GeO₂ (germanium oxide) [Pna2₁, No. 33] by DFT-r2SCAN -> enthalpy of formation -1.75 eV/atom [lab value: GeO2 (phase not stated): formation enthalpy = -551 kJ/mol (298 K)]